{"compound": "wurtzite aluminum nitride", "system": "S_N, charge 0, spin 1/2, about Cs symmetry, nucleus: N with 4 Al at 1.85 to 1.90 Å, 3.29 Å from the atom with the most spin", "method": "HSE06 hybrid DFT", "¹⁴N Fermi contact hyperfine constant [MHz]": 31.7, "¹⁴N dipolar HFCC A_dip (A∥ = A_iso + 2A_dip) [MHz]": 2.03, "quadrupolar coupling constant CQ for nitrogen-14 [MHz]": -0.21, "asymmetry of the EFG tensor": 0.75, "N↑ − N↓ in the atom's Voronoi cell [electrons]": 0.058, "s contribution to the site's PAW-sphere spin magnetisation [electrons]": 0.010}
{"compound": "wurtzite gallium nitride", "space_group": "P6_3mc, #186", "system": "(B_Ga–Mg_Ga) defect complex, charge 0, spin 1/2, about C1 symmetry, nucleus: N with 3 Ga at 1.93 to 1.94 Å, with the most spin", "method": "r2SCAN on HSE06 geometries", "remark": "in a test radical the isotropic part was over 25% off the all-electron value", "¹⁴N Fermi contact hyperfine constant [MHz]": 55.3, "¹⁴N dipolar HFCC A_dip (A∥ = A_iso + 2A_dip) [MHz]": 36.5}
{"compound": "boron nitride (BN)", "space_group": "F-43m, #216", "system": "(C_B–Va_B) defect complex, charge 0, spin 1, about Cs symmetry, nucleus: N with 3 B at 1.51 to 1.52 Å, with the most spin", "method": "PBEsol on HSE06 geometries", "¹⁴N Fermi contact hyperfine constant [MHz]": 17.8, "¹⁴N dipolar HFCC A_dip (A∥ = A_iso + 2A_dip) [MHz]": 12.2, "quadrupolar coupling constant CQ for nitrogen-14 [MHz]": 1.02, "N↑ − N↓ in the atom's Voronoi cell [electrons]": 0.471}
{"compound": "HfZrO4", "space_group": "Pc", "system": "C on O's site next to N on O's site, polar orthorhombic phase, Hf and Zr in alternate (001) planes, charge 0, spin 1/2, on the O site with 2 Hf and 2 Zr at a mean 2.19 Å and the O site with 2 Hf and 2 Zr at a mean 2.19 Å, about C1 symmetry, nucleus: N with 1 C at 1.43 Å, 2 Zr at 2.15 to 2.17 Å and 2 Hf at 2.41 to 2.56 Å, part of the defect, 1.43 Å from the atom with the most spin", "method": "PBEsol on HSE06 geometries", "¹⁴N Fermi contact hyperfine constant [MHz]": 1.44, "¹⁴N dipolar HFCC A_dip (A∥ = A_iso + 2A_dip) [MHz]": 7.60, "N↑ − N↓ in the atom's Voronoi cell [electrons]": 0.165}
{"compound": "rock-salt magnesium oxide", "system": "(Ga_Mg–N_O) defect complex, charge -1, spin 1/2, about C4v symmetry, nucleus: N with 1 Ga at 1.90 Å and 5 Mg at 2.08 to 2.10 Å, part of the defect, 1.9 Å from the atom with the most spin", "method": "HSE06 hybrid DFT", "remark": "this charge is never the stable one", "¹⁴N Fermi contact hyperfine constant [MHz]": 27.5, "¹⁴N dipolar HFCC A_dip (A∥ = A_iso + 2A_dip) [MHz]": 3.53, "quadrupolar coupling constant CQ for nitrogen-14 [MHz]": 1.46, "asymmetry of the EFG tensor": 0.00, "N↑ − N↓ in the atom's Voronoi cell [electrons]": 0.066, "s contribution to the site's PAW-sphere spin magnetisation [electrons]": 0.010}
{"compound": "beta-silicon nitride", "space_group": "P6_3/m, #176", "system": "Rh_i, charge -2, spin 1/2, about C3h symmetry, nucleus: N with 3 Si at 1.73 to 1.74 Å, 5.43 Å from the atom with the most spin, mean of 6 alike", "method": "DD-PBE0 on HSE06 geometries", "remark": "this charge is never the stable one", "¹⁴N Fermi contact hyperfine constant [MHz]": 1.55, "¹⁴N dipolar HFCC A_dip (A∥ = A_iso + 2A_dip) [MHz]": 0.08, "quadrupolar coupling constant CQ for nitrogen-14 [MHz]": -2.46, "N↑ − N↓ in the atom's Voronoi cell [electrons]": 0.002}
{"compound": "rutile germanium dioxide", "system": "(As_Ge–N_O) defect complex, charge +1, spin 1/2, about Cs symmetry, nucleus: N with 1 As at 1.88 Å and 2 Ge at 1.93 to 1.97 Å, part of the defect and with the most spin", "method": "r2SCAN on HSE06 geometries", "remark": "in a test radical the isotropic part was over 25% off the all-electron value", "¹⁴N Fermi contact hyperfine constant [MHz]": 61.2, "¹⁴N dipolar HFCC A_dip (A∥ = A_iso + 2A_dip) [MHz]": 41.9}
{"compound": "zirconium silicate (ZrSiO4)", "space_group": "I4_1/amd, #141", "system": "(F_O–N_O) defect complex, charge +1, spin 1/2, about Cs symmetry, nucleus: N with 1 Si at 1.74 Å and 2 Zr at 2.22 to 2.30 Å, part of the defect and with the most spin", "method": "r2SCAN on HSE06 geometries", "remark": "in a test radical the isotropic part was over 25% off the all-electron value", "¹⁴N Fermi contact hyperfine constant [MHz]": 48.0, "¹⁴N dipolar HFCC A_dip (A∥ = A_iso + 2A_dip) [MHz]": 38.8}